Simulation summary

When the (321) facet of BiO5Y2 (P21/c) (outermost layer 3 O (out of Y2O10), subsurface YBi, Y2O7 (out of Y2O10) and YBi) is calculated with r2SCAN, the tensile surface stress averaged over directions is 1.6 N/m. We ran r2SCAN on the (102) facet of CuS2Tb (P21/c) (outermost layer Cu, subsurface Tb) and found that its surface energy is 0.52 J/m2. We ran r2SCAN on a chemically disordered alloy of CuGaS1.792Se0.208 (I-42d) and found that its energy of formation is -0.69 eV/atom. When BrHHfS (R3m) is calculated with r2SCAN+rVV10, the exfoliation energy is 22.6 meV/Å², the exfoliation energy is 60 meV/atom, the exfoliation energy from a better stacking is 23.1 meV/Å² and the layer step in vacuum level is 1.65 eV. We ran r2SCAN+rVV10 on the (10-10) facet of Ag3Te3Y (R-3) (outermost layer a half layer of Ag3Te3Y, subsurface Ag3Te3Y) and found that its empty surface states below conduction bottom is 0.15 eV and its tensile surface stress averaged over directions is -0.1 N/m. We ran RPA+ on r2SCAN's orbitals on O migration by the vacancy mechanism in ZnO (wurtzite, charge +2) (remark: not checked against measurements) and found that its migration barrier (one hop, over the shortest distance, 3.21 Å) is 1.63 eV. We ran r2SCAN on the (01-12) facet of shandite-type Pb2Pd3Se2 (outermost layer a half layer of PdPb2, subsurface Se) and found that its surface energy is 0.71 J/m2. We ran r2SCAN with HSE06 band edges on the Si_Ga defect in Ag2BGaO4 (I-4) (assuming phase equilibrium with the bulk decomposition products) and found that its formation energy with Fermi level at valence band top (charge +1) is -0.92 eV and its formation energy with Fermi level at valence band top (charge 0) is 1.12 eV.